Computed values

compound	symmetry	functional	result
K3LaTb2S6	C2/m, #12	MACE-MPA-0 (machine-learned potential)	G_VRH 24.20 GPa; E_VRH 59.94 GPa; maximum zone-centre phonon frequency ω_max of the modelled cell 251.1 cm^-1; enthalpy of mixing ΔH_mix from the R-3m end members KTbS2 and KLaS2 3.379 meV/atom; Poisson's ratio (Voigt–Reuss–Hill average) 0.238; longitudinal wave velocity of the polycrystalline aggregate 4.274 km/s
Ba2AlAsO6	Fm-3m, #225	MACE-MPA-0 (machine-learned potential)	G_VRH 76.29 GPa; E_VRH 196.9 GPa; C11 190.7 GPa; C12 139.4 GPa; C44 152.0 GPa; Poisson's ratio (Voigt–Reuss–Hill average) 0.290